Simulation summary

- monoclinic ordered InTe0.25S0.75 (P2_1): r²SCAN enthalpy of formation -0.60 eV/atom
- tetragonal V4GaB (P4/mcc): BLYP (remark: doubtful: it includes the strain energy of another functional's geometry) enthalpy of formation -0.22 eV/atom
- orthorhombic K4Cu2PSb (Amm2): WC (remark: doubtful: it includes the strain energy of another functional's geometry) enthalpy of formation -0.31 eV/atom
- hexagonal CuCNSe (P6_3mc): r²SCAN enthalpy of formation 0.21 eV/atom
- trigonal CdHgSeTe (P3m1): PBEsol+D3(BJ) (remark: doubtful: it includes the strain energy of another functional's geometry) enthalpy of formation -0.21 eV/atom
- RhNiCuAl (Pmmm): revTPSS (remark: doubtful: it includes the strain energy of another functional's geometry) enthalpy of formation -0.45 eV/atom
- rhombohedral YSc4N5 (R-3m): PET-OMat-S (machine-learned potential) enthalpy of formation -1.90 eV/atom
- trigonal Ti3Co2Cu (P-3m1): SCAN+rVV10 (remark: doubtful: it includes the strain energy of another functional's geometry) enthalpy of formation -0.39 eV/atom